HSE predicts that the calcium–hafnium complex (CaGa–HfGa) in β-Ga2O3 (C2/m, No. 12) has a defect magnetic moment μ in the q = +1 state of 1 μ_B and a defect magnetic moment μ in the q = 0 state of 0 μ_B.
r2SCAN with HSE06 band edges predicts that an oxygen atom occupying a phosphorus lattice site (OP) in CdSiP2 chalcopyrite (at the allowed chemical potentials that minimize its formation energy) (remark: further charges may be stable) has a formation energy E_f of the defect with charge +1 for a Fermi level at the top of the valence band of 0.98 eV, a formation energy E_f of the defect with charge 0 for a Fermi level at the top of the valence band of 2.67 eV and a formation energy E_f of the defect with charge -1 for a Fermi level at the top of the valence band of 4.25 eV.
r²SCAN predicts that a dilute Sn solute in Mn (P4132) (remark: it replaces Mn) has an enthalpy of dissolution of the solute from its elemental form of -0.33 eV and a ΔV of 6.3 Å³ per solute atom.
r²SCAN gives the (10-11) face of CrScN2 (R-3m, No. 166) (outermost layer half a layer of N, subsurface half a layer of Cr, half a layer of N and Sc, from the bulk band edges) an ionization potential (IP) of 4.7 eV.
r²SCAN gives the (11-2) face of β-SrGeP2O8 (outermost layer O, subsurface O and 2 O, from the bulk band edges) an electron affinity (EA) of 3.0 eV.
r2SCAN+rVV10 with HSE06 band edges gives a cerium atom occupying a terbium lattice site (CeTb) in ScTbRb2Te4 (P2/m, No. 10) (remark: 4f levels left out) a donor level (+1/0) above Ev of 0.25 eV and a donor level (+1/0) below Ec of 1.46 eV.
r²SCAN predicts that W at infinite dilution in orthorhombic PtSi (Pnma, No. 62) (remark: it replaces Pt; with a chemical potential of -1.38 eV for the replaced atom) has an enthalpy of dissolution of the solute from its elemental form of 0.06 eV.
r²SCAN predicts that the (210) face of CoTaP (Pnma, No. 62) (outermost layer P, subsurface Ta) has a direction-averaged surface stress (tensile positive) of 3.6 N/m.
r2SCAN with HSE06 band edges predicts that Zn on S's site in MgZn4S5 (P3m1) (site 1b at 1/3 2/3 0.82, in the growth that favours it most) has a formation energy E_f of the defect with charge +2 for a Fermi level at the top of the valence band of -0.64 eV, a formation energy E_f of the defect with charge +1 for a Fermi level at the top of the valence band of 1.04 eV, a formation energy E_f of the defect with charge 0 for a Fermi level at the top of the valence band of 3.04 eV, a formation energy E_f of the defect with charge -1 for a Fermi level at the top of the valence band of 5.92 eV and a formation energy E_f of the defect with charge -2 for a Fermi level at the top of the valence band of 9.37 eV.
r²SCAN predicts that the (011) surface of HfFe6Ga6 (Immm) (ending in half a plane of Fe over 2 Ga) has a direction-averaged surface stress (tensile positive) of 1.5 N/m.
r²SCAN gives a neutral vacant aluminum site (VAl) in NbAlBa2O6 (Fm-3m, No. 225) (aluminum-rich environment) a formation enthalpy of 12.1 eV.
r2SCAN+rVV10 gives ThH2P2O6 (P-3m1, No. 164) a formation energy of -2.4 eV atom⁻¹.
r2SCAN with HSE06 band edges gives O vacancy in HfTiO4 (P2/c) (site 4g at 0.24 0.08 0.59, in the growth that favours it most) (remark: further charges may be stable) a formation energy E_f of the defect with charge +2 for a Fermi level at the top of the valence band of -5.61 eV, a formation energy E_f of the defect with charge +1 for a Fermi level at the top of the valence band of -1.88 eV and a formation energy E_f of the defect with charge 0 for a Fermi level at the top of the valence band of 2.16 eV.
r2SCAN+rVV10 with HSE06 band edges predicts that Pb on Bi's site in orthorhombic BiSbSe3 (Pnma) (in the growth that favours it most) has a formation energy E_f of the defect with charge +1 for a Fermi level at the top of the valence band of 0.15 eV and a formation energy E_f of the defect with charge -1 for a Fermi level at the top of the valence band of 0.82 eV.
HSE gives the silicon–silicon complex (SiAl–SiAl) in AlN (remark: shallow levels aren't counted) a maximum stable charge of 2 e and a most negative thermodynamically stable charge state of 0 e.
r2SCAN+rVV10 gives In2SiS3 (P-1, No. 2) a monolayer thickness excluding van der Waals radii of 4.14 Å, a bulk layer spacing d of 5.86 Å and a nearest atom-pair distance across the interlayer gap of 3.37 Å.
r²SCAN predicts that a neutral Sr vacancy in Sr2Si5N8 (Pmn21) (site 2a at 0 0.13 0.37, Sr-rich) has a formation enthalpy of 6.0 eV.
r²SCAN predicts that the (10-10) surface of Zn4Ta2O9 (P-3c1) (ending in Zn2O2 over O, from the bulk band edges) has an ionization potential (IP) of 6.5 eV.
r²SCAN predicts that the (001) face of BiNi (Cmcm, No. 63) (outermost layer half a layer of BiNi, subsurface BiNi) has an E_surf of 0.9 J/m2.
r²SCAN gives B and In on each other's sites in BaIn(BO3)F2 (P63/m) (charge: 0) (remark: ends as another defect, in which an exchanged atom lies far from the site that it was given) an antisite pair formation energy (nearby sites) of 3.61 eV.
r2SCAN+rVV10 with HSE06 band edges gives the sodium interstitial (Na_i) in rhombohedral GeTe (at the allowed chemical potentials that minimize its formation energy) a formation energy E_f of the defect with charge +1 for a Fermi level at the top of the valence band of 1.76 eV and a formation energy E_f of the defect with charge 0 for a Fermi level at the top of the valence band of 2.49 eV.
HSE predicts that the nitrogen–vacancy complex (NSi–VSi) in Si has a donor level (+1/0) above Ev of 0.19 eV, a donor level (+1/0) below Ec of 0.95 eV, an acceptor level (0/−1) above Ev of 0.79 eV and an acceptor level (0/−1) below Ec of 0.36 eV.
r2SCAN with HSE06 band edges gives interstitial H in NaBa3TaO6 (R-3c) a transition level (+1/−1) above Ev of 3.27 eV and a transition level (+1/−1) below Ec of 1.66 eV.
r²SCAN gives the (100) face of BeZnSe2 (Pmc2_1, No. 26) (outermost layer ZnSe, subsurface BeSe, from the bulk band edges) an ionization potential (IP) of 5.7 eV.